Calculated properties

Al7P3AsSb3 (R3m), Si substituting for P (site 2 of 3), 1 in 9 / DFT (r2SCAN) / lattice constant a 4.093 Å / lattice constant c 71.18 Å / mean distance from the doped site to its 4 nearest neighbours 2.448 Å / change in volume per atom 0.428 %
ScMnFeB2 (I-4m2), Cl substituting for B, 25% Cl / DFT (PBEsol) / lattice constant a 3.484 Å / lattice constant c 9.135 Å / mean distance from the doped site to its nearest neighbour 2.170 Å / change in volume per atom 8.686 %
HfSnZr (P31m) / DFT (r2SCAN) / lattice constant a 7.739 Å / lattice constant c 3.917 Å
HgTe (P3_221) / hybrid DFT (HSE06) / lattice constant a 4.724 Å / lattice constant c 10.34 Å
ordered Ga0.5Al0.5P0.875As0.125 (Cm), Si_P (site 6 of 7), 1-in-21 replacement / DFT (r2SCAN) / lattice constant a 14.47 Å / lattice constant b 3.862 Å / lattice constant c 13.45 Å / mean distance from the doped site to its 4 nearest neighbours 2.404 Å / change in volume per atom 0.484 %
CdAlSbSe (R3m), Ga substituting for Al, 25% Ga / hybrid DFT (HSE06) / lattice constant a 4.347 Å / lattice constant c 21.28 Å / mean distance from the doped site to its 4 nearest neighbours 2.605 Å / change in volume per atom -0.045 %
Ga5AlSb6 (Pmm2), Sn substituting for Ga (site 2 of 3), 1 in 10 / DFT (r2SCAN) / lattice constant a 4.371 Å / lattice constant b 13.25 Å / lattice constant c 6.187 Å / mean distance from the doped site to its 4 nearest neighbours 2.846 Å / change in volume per atom 3.270 %
ordered MgSiP1.5As0.5 (C2), Te_As, 1-in-8 replacement / DFT (r2SCAN) / lattice constant a 11.75 Å / lattice constant b 5.764 Å / lattice constant c 5.817 Å / mean distance from the doped site to its 4 nearest neighbours 2.713 Å / change in volume per atom 0.559 %